DFT results

V2W2BC3 (Cm) by rMS-RPBEl → mean density of states in a window of roughly ±0.4 eV centred on E_F 0.480 states/eV per atom
CoAl2 (P4/mmm, #123), substitutional Pb impurity at the Al site, on 1 of 16 sublattice sites by optB88-vdW → mean density of states in a window of roughly ±0.4 eV centred on E_F 0.489 states/eV per atom